Calculated properties

## nickel at the coincidence-lattice interface of ruthenium (0001) with the nitrogen-terminated (111) face of TiN, most stable solute position, Γ = 1/1.01 atoms/nm², 16:13 interface supercell, twisted by 13.9°, TiN lattice strained 0.3% and 0.3%
r2SCAN results
remark: an idealized interface, with no sites tried inside the TiN
d_min(Ni-N) at the Ni solute: 1.98 angstrom
d_min(Ni-Ru) at the Ni solute: 2.58 angstrom
Bader charge of the nickel solute: 0.24 e
magnetic moment of the Ni solute (Hirshfeld): 0.00 μ_B
volume of the Voronoi polyhedron around the Ni solute: 12.5 Å^3